Computed values

r²SCAN+rVV10 gives Hg3As4O12Br2 (P-1) a computed band gap of 1.8 eV. hybrid DFT (HSE06) predicts that K2Si2B6O (R-3m) has a computed band gap of 3.2 eV. r²SCAN+U gives PdF2 (P21/c) (spin-restricted) a computed band gap of 0.9 eV. DFT (r2SCAN) gives Al2FeMn (I4/mmm) a computed band gap of 0.0 eV. hybrid DFT (HSE06) gives Y2CaO4 (I-42d) a computed band gap of 6.1 eV. DFT (r2SCAN) gives Ta4N (P-421m) a computed band gap of 0.0 eV. DFT (r2SCAN) gives Pd3H2 (Immm) a computed band gap of 0.0 eV. hybrid DFT (HSE06) predicts that NiCuF8 (C2/m) has a computed band gap of 0.0 eV. hybrid DFT (HSE06) gives CaCO3 (P212121) a computed band gap of 7.6 eV. DFT (r2SCAN) gives Ba3ScInSb4 (Cc) a computed band gap of 1.2 eV. hybrid DFT (HSE06) gives Sc2Pd3S6 (P63/mmc) a computed band gap of 1.5 eV. hybrid DFT (HSE06) predicts that AlBe2F7 (R-3) has a computed band gap of 10.4 eV.